Calculated properties

Formula & Case & Functional & Remark & Result \\
\hline
F-terminated amorphous HfO2 (6.7 F nm⁻²) & surface O atom (bonded to 3 Hf, and to B of the adsorbate; 3.0 Å below the adsorbate-free surface's top heavy atom) beside intact adsorbed BCl3, coverage 0.84 per nm² & r²SCAN ΔSCF on r²SCAN+rVV10 geometries & its lab check passed, but had no case like this; one small patch, and a learned potential made the glass; the surface is metastable, as it has a lower form & core-level O 1s binding energy (from the vacuum level of the adsorbate-free surface, calibrated to one measured line) 537.42 eV; core-level O 1s binding-energy shift (relative to the substrate's own line) 1.79 eV; initial-state part of the O 1s shift (relative to the substrate's own line) 1.32 eV; final-state (screening) part of the O 1s shift (relative to the substrate's own line) 0.47 eV \\
hydroxylated wurtzite ZnO(10-10) with 3.0 terminal OH, 3.0 bridging OH and 3.0 H2O per nm² & surface O atom (bonded to H and Zn, and to Al of the adsorbate; 0.2 Å above the adsorbate-free surface's top heavy atom) beside the adsorbed product of the step O-H* + AlMe2(OiPr) → O-AlMe(OiPr)* + CH4, coverage 0.75 per nm² & PBEsol ΔSCF on r²SCAN+rVV10 geometries & its lab check passed, but had no case like this; the product may have lower forms & core-level O 1s binding energy (from the vacuum level of the adsorbate-free surface, calibrated to one measured line) 537.20 eV; core-level O 1s binding-energy shift (relative to the substrate's own line) 2.15 eV \\
adsorbate-free Mo(110) & O atom (bonded to H and P; one of 2 alike) of intact adsorbed BuPO3H2, coverage 0.65 per nm² & PBEsol ΔSCF on r²SCAN+rVV10 geometries & its lab check passed, but had no case like this & core-level O 1s binding energy (from the Fermi level, calibrated to one measured line) 533.18 eV \\
amorphous HfO2 sandwiched between TiN(001) electrodes & O atom (bonded to 2 Hf at 1.92 to 2.01 Å with an angle of 130°; 2.6 Å from the defect's centre; 4.2 Å into the amorphous HfO2 from the electrode's outer plane) at F on O's site (2.0 Å into the amorphous HfO2 from the electrode's outer plane) in a stack & LAK ΔSCF on r²SCAN geometries & atoms' shifts narrowly missed their lab check; one small model of the interface; the stack has a lower, rebuilt form; the oxide's binding energies are probably too high & core-level O 1s binding energy (from the Fermi level, calibrated to one measured line) 531.01 eV \\
(101) face of alpha-cristobalite SiO2 carrying 4.9 hydroxyls per square nanometre as single silanols & surface O atom (bonded to H and Si, and to In of the adsorbate; 0.1 Å above the adsorbate-free surface's top heavy atom) beside intact adsorbed InMe2(OiPr), coverage 0.61 per nm² & r²SCAN ΔSCF on r²SCAN+rVV10 geometries & its lab check passed, but had no case like this; at best metastable, as a reacted form is lower & core-level O 1s binding energy (from the vacuum level of the adsorbate-free surface, calibrated to one measured line) 539.25 eV; core-level O 1s binding-energy shift (relative to the substrate's own line) 1.27 eV; initial-state part of the O 1s shift (relative to the substrate's own line) 1.10 eV; final-state (screening) part of the O 1s shift (relative to the substrate's own line) 0.17 eV \\
fluorinated bixbyite Y2O3(111) surface (3.1 bridging F/nm²) & O atom (in ClMoO2; bonded to Mo) of reacted MoO2Cl2 (split into ClMoO2 (on O and Y) and Cl (on Y)), coverage 0.52 per nm² & PBEsol ΔSCF on r²SCAN+rVV10 geometries & its lab check passed, but had no case like this; other products may be lower; less sure, as electrons probably drifted into a level that the hole pulls down & core-level O 1s binding energy (from the vacuum level of the adsorbate-free surface, calibrated to one measured line) 536.33 eV; core-level O 1s binding-energy shift (relative to the substrate's own line) 2.11 eV \\
hydroxylated hexagonal La2O3(0001), with 10.0 OH per nm² & surface O atom (bonded to 2 La, and to Zr of the adsorbate; 0.2 Å below the adsorbate-free surface's top heavy atom) beside the adsorbed product of the step O-H* + Zr(NEtMe)4 → O-Zr(NEtMe)3* + HNEtMe, coverage 0.83 per nm² & PBEsol ΔSCF on r²SCAN+rVV10 geometries & its lab check passed, but had no case like this; one of several forms of this termination; the surface is metastable, as it has a lower form; the product may have lower forms; a little less sure, as it converged slowly & core-level O 1s binding energy (from the vacuum level of the adsorbate-free surface, calibrated to one measured line) 532.88 eV \\
clean NiSi(010) surface (indexed in Pnma with b as the shortest axis) & O atom (bonded to C; O-C 1.19 Å; one of 2 alike) of intact adsorbed dicobalt hexacarbonyl tert-butylacetylene, coverage 0.44 per nm² & PBEsol ΔSCF on r²SCAN+rVV10 geometries & its lab check passed, but had no case like this; the thin slab distorts; the surface is metastable, as it has a lower form; partly dissociated, with a bond stretched by over 18%; a bond of the surface opens & core-level O 1s binding energy (from the Fermi level, calibrated to one measured line) 530.88 eV \\
4H-SiC slab with a bare (11-20) face & O atom (in C2H3O2; bonded to C, and to Si of the surface; one of 2 alike) of reacted acetic acid (split into C2H3O2 (on C and Si) and H (on C)), coverage 0.93 per nm² & r²SCAN ΔSCF on r²SCAN+rVV10 geometries & other products may be lower & core-level O 1s binding energy (from the vacuum level of the adsorbate-free surface, calibrated to one measured line) 536.59 eV \\
amorphous Al2O3 with 7.2 OH per nm² & O atom (bonded to C and Si; one of 2 alike) of intact adsorbed (3-aminopropyl)triethoxysilane, coverage 0.45 per nm² & HSE06 ΔSCF on r²SCAN+rVV10 geometries & its lab check passed, but had no case like this; one small patch, and a learned potential made the glass; the surface is metastable, as it has a lower form & core-level O 1s binding energy (from the vacuum level of the adsorbate-free surface, calibrated to one measured line) 537.29 eV; core-level O 1s binding-energy shift (relative to the substrate's own line) 1.30 eV \\
bare zinc-blende ZnS(110) & O atom (bonded to H and C; donating an H bond to S) of intact adsorbed acetic acid, coverage 0.82 per nm² & HSE06 ΔSCF on r²SCAN+rVV10 geometries & its lab check passed, but had no case like this & core-level O 1s binding energy (from the vacuum level of the adsorbate-free surface, calibrated to one measured line) 539.44 eV \\
OH-terminated m-ZrO2(-111) (4.5 bridging OH nm⁻²) & surface O atom (bonded to H and Zr, and to Si of the adsorbate; 0.6 Å above the adsorbate-free surface's top heavy atom) beside intact adsorbed SiH4, coverage 0.75 per nm² & HSE06 ΔSCF on r²SCAN+rVV10 geometries & its lab check passed, but had no case like this; a bond of the surface opens & core-level O 1s binding energy (from the vacuum level of the adsorbate-free surface, calibrated to one measured line) 536.85 eV; core-level O 1s binding-energy shift (relative to the substrate's own line) 2.21 eV \\
adsorbate-free In2O3(111) in the bixbyite structure & surface O atom (bonded to 2 In, and to O of the adsorbate; 0.2 Å above the adsorbate-free surface's top heavy atom) beside adsorbed atomic O, coverage 0.56 per nm² & HSE06 ΔSCF on r²SCAN+rVV10 geometries & a bond of the surface opens & core-level O 1s binding energy (from the vacuum level of the adsorbate-free surface, calibrated to one measured line) 536.05 eV; core-level O 1s binding-energy shift (relative to the substrate's own line) 1.15 eV \\
TiN(111) with NH adsorbed at 100% of the lattice positions that the next N atoms would occupy & O atom (in HO2; bonded to H and O, and to Ti of the surface; donating an H bond to N) of reacted O3 (split into HO2 (with H from the slab, on Ti) and O (on Ti)), coverage 1.08 per nm² & r²SCAN ΔSCF on r²SCAN+rVV10 geometries & its lab check passed, but had no case like this; an idealized termination; other products may be lower & core-level O 1s binding energy (from the Fermi level, calibrated to one measured line) 532.64 eV \\
adsorbate-free Cu(111) & O atom (in CO; bonded to C) of the adsorbed product of the step Ni(CO)4 → Ni(CO)3* + CO*, coverage 1.14 per nm² & PBEsol ΔSCF on r²SCAN+rVV10 geometries & its lab check passed, but had no case like this; the product may have lower forms & core-level O 1s binding energy (from the Fermi level, calibrated to one measured line) 531.40 eV \\
bare Ta(110) & O atom (bonded to 3 Ta of the surface) of reacted CO2 (split into CO (on Ta) and O (on Ta)), coverage 0.81 per nm² & PBEsol ΔSCF on r²SCAN+rVV10 geometries & other products may be lower & core-level O 1s binding energy (from the Fermi level, calibrated to one measured line) 530.62 eV \\
half-monolayer (2×1) phase of O in triply coordinated sites on W(110) & O atom (in O2Ru; bonded to Ru, and to 2 W of the surface) of reacted RuO4 (split into O2Ru (on W) and 2 × O (on W)), coverage 0.88 per nm² & r²SCAN ΔSCF on r²SCAN+rVV10 geometries & its lab check passed, but had no case like this; other products may be lower & core-level O 1s binding energy (from the Fermi level, calibrated to one measured line) 529.98 eV \\
adsorbate-free Ru(0001) & O atom (bonded to C, and to Ru of the surface; one of 4 alike) of intact adsorbed dicobalt hexacarbonyl tert-butylacetylene, coverage 0.63 per nm² & RPBE ΔSCF on r²SCAN+rVV10 geometries & its lab check passed, but had no case like this; partly dissociated, with a bond stretched by over 18% & core-level O 1s binding energy (from the Fermi level, calibrated to one measured line) 530.75 eV \\
clean (110) surface of GaAs & O atom (bonded to O, and to 2 Ga of the surface) of intact adsorbed O3, coverage 0.74 per nm² & HSE06 ΔSCF on r²SCAN+rVV10 geometries & its lab check passed, but had no case like this; at best metastable, as a reacted form is lower; a bond of the surface opens; less sure, as electrons probably drifted into a level that the hole pulls down & core-level O 1s binding energy (from the vacuum level of the adsorbate-free surface, calibrated to one measured line) 536.83 eV \\
metal-insulator-metal stack (monoclinic HfO2(010), W(110) electrodes, O excess of 5.6 atoms/nm²) & O atom (bonded to 3 W at 2.01 to 2.19 Å; 3.2 Å from the defect's centre; 1.1 Å outside the electrode's outer plane) at La on Hf's site (2.7 Å into the monoclinic HfO2(010) from the electrode's outer plane) in a stack & PBEsol ΔSCF on r²SCAN geometries & atoms' shifts narrowly missed their lab check; one small model of the interface; includes a wider rearrangement of the stack; atoms move off their sites; the oxide's binding energies are probably too high & core-level O 1s binding energy (from the Fermi level, calibrated to one measured line) 530.84 eV \\
clean (110) surface of RuAl & O atom (bonded to C, and to Ru of the surface; one of 2 alike) of intact adsorbed dicobalt hexacarbonyl tert-butylacetylene, coverage 1.00 per nm² & PBEsol ΔSCF on r²SCAN+rVV10 geometries & its lab check passed, but had no case like this; partly dissociated, with a bond stretched by over 18%; at best metastable, as a reacted form is lower & core-level O 1s binding energy (from the Fermi level, calibrated to one measured line) 530.97 eV \\
bare CoSi2(111), ending in a Si-Co-Si trilayer & O atom (bonded to H and C, and to Si of the surface) of intact adsorbed tBuOH, coverage 0.91 per nm² & r²SCAN ΔSCF on r²SCAN+rVV10 geometries & its lab check passed, but had no case like this & core-level O 1s binding energy (from the Fermi level, calibrated to one measured line) 533.44 eV \\
monoclinic HfO2(010) between Mo(110) electrodes with 5.6 more O per nm² & O atom (bonded to 2 Hf at 2.08 Å and 2 Mo at 2.27 to 2.41 Å; 2.4 Å from the defect's centre; 1.9 Å into the monoclinic HfO2(010) from the electrode's outer plane) at an O vacancy (4.3 Å into the monoclinic HfO2(010) from the electrode's outer plane) in a stack & LAK ΔSCF on r²SCAN geometries & atoms' shifts narrowly missed their lab check; one small model of the interface; a lower structure may be missing; the oxide's binding energies are probably too high & core-level O 1s binding energy (from the Fermi level, calibrated to one measured line) 530.71 eV \\
adsorbate-free Ge(100) with buckled Ge-Ge dimers in a p(2×2) arrangement & O atom (in C5O5W; bonded to C; 1.7 Å above the adsorbate-free surface's top heavy atom; one of 4 alike) of reacted W(CO)6 (split into C5O5W (on Ge) and CO (on Ge)), coverage 0.78 per nm² & PBEsol ΔSCF on r²SCAN+rVV10 geometries & its lab check passed, but had no case like this; other products may be lower & core-level O 1s binding energy (from the vacuum level of the adsorbate-free surface, calibrated to one measured line) 537.51 eV \\
pristine β-Ga2O3(010) & surface O atom (bonded to H and 2 Ga; donating an H bond to O; 0.1 Å below the adsorbate-free surface's top heavy atom; one of 2 alike) beside reacted H2O2 (split into O2 (on Ga) and 2 × H (on O)), coverage 0.73 per nm² & r²SCAN ΔSCF on r²SCAN+rVV10 geometries & its lab check passed, but had no case like this; the surface is metastable, as it has a lower form; other products may be lower & core-level O 1s binding energy (from the vacuum level of the adsorbate-free surface, calibrated to one measured line) 537.69 eV; core-level O 1s binding-energy shift (relative to the substrate's own line) 1.35 eV; initial-state part of the O 1s shift (relative to the substrate's own line) 0.62 eV; final-state (screening) part of the O 1s shift (relative to the substrate's own line) 0.73 eV \\
AlN (10-10) face with all top aluminum sites singly occupied by OH and all top nitrogen sites singly occupied by hydrogen & surface O atom (bonded to H and Al, and to Mo of the adsorbate; donating an H bond to O; level with the adsorbate-free surface's top heavy atom; one of 2 alike) beside intact adsorbed MoO2Cl2, coverage 1.08 per nm² & HSE06 ΔSCF on r²SCAN+rVV10 geometries & its lab check passed, but had no case like this; the surface is metastable, as it has a lower form & core-level O 1s binding energy (from the vacuum level of the adsorbate-free surface, calibrated to one measured line) 536.83 eV \\
clean (100) surface of MgO & O atom (bonded to C and Si, and to Mg of the surface; one of 4 alike) of intact adsorbed Si(OEt)4, coverage 0.71 per nm² & PBEsol ΔSCF on r²SCAN+rVV10 geometries & its lab check passed, but had no case like this & core-level O 1s binding energy (from the vacuum level of the adsorbate-free surface, calibrated to one measured line) 536.53 eV; core-level O 1s binding-energy shift (relative to the substrate's own line) 2.49 eV \\
hydroxyl-covered anatase TiO2(001) with a terminal OH density of 4.7 × 10¹⁴ cm⁻² & surface O atom (bonded to H, and to C of the adsorbate; accepting an H bond from O, donating an H bond to O; 1.4 Å above the adsorbate-free surface's top heavy atom) beside reacted acetone (turned into C3H7O2 (with OH from the slab, on Ti)), coverage 0.78 per nm² & r²SCAN ΔSCF on r²SCAN+rVV10 geometries & the real surface's full reconstruction is left out; other products may be lower & core-level O 1s binding energy (from the vacuum level of the adsorbate-free surface, calibrated to one measured line) 538.28 eV; core-level O 1s binding-energy shift (relative to the substrate's own line) 2.63 eV; initial-state part of the O 1s shift (relative to the substrate's own line) 0.57 eV; final-state (screening) part of the O 1s shift (relative to the substrate's own line) 2.06 eV \\
adsorbate-free Si(100) with buckled Si-Si dimers in a p(2×2) arrangement & O atom (in O4Ru; bonded to Ru, and to Si of the surface; O-Ru 2.04 Å, O-surface Si 1.60 Å; one of 2 alike) of reacted RuO4 (inserted into a surface Si-Si bond), coverage 0.85 per nm² & PBEsol ΔSCF on r²SCAN+rVV10 geometries & its lab check passed, but had no case like this; other products may be lower & core-level O 1s binding energy (from the vacuum level of the adsorbate-free surface, calibrated to one measured line) 534.77 eV \\
clean (10-10) surface of GaN & O atom (bonded to 3 Ga of the surface) of reacted W(CO)6 (split into C6O5W (on Ga and N) and O (on Ga)), coverage 1.01 per nm² & r²SCAN ΔSCF on r²SCAN+rVV10 geometries & its lab check passed, but had no case like this; other products may be lower & core-level O 1s binding energy (from the vacuum level of the adsorbate-free surface, calibrated to one measured line) 535.87 eV \\
clean p(2×2)-reconstructed Si0.5Ge0.5(100) surface with asymmetric dimers & O atom (bonded to C, and to Si of the surface) of intact adsorbed HCOOH, coverage 0.82 per nm² & r²SCAN ΔSCF on r²SCAN+rVV10 geometries & one random arrangement of the alloy; less sure, as electrons probably drifted into a level that the hole pulls down & core-level O 1s binding energy (from the vacuum level of the adsorbate-free surface, calibrated to one measured line) 538.72 eV \\
clean (110) surface of InP & O atom (in OH; bonded to H, and to In of the surface) of the adsorbed product of the step H2O → OH* + H* (H2O dissociates at a bond to H), coverage 0.68 per nm² & HSE06 ΔSCF on r²SCAN+rVV10 geometries & its lab check passed, but had no case like this; the product may have lower forms & core-level O 1s binding energy (from the vacuum level of the adsorbate-free surface, calibrated to one measured line) 534.51 eV \\